DFT results

| formula | case | theory | ΔE_sub [eV] |
|---|---|---|---|
| CdBr₂ | point defect Zn(Cd) in a sheet, on 1 of 12 sublattice sites | DFT-r2SCAN | 0.35 |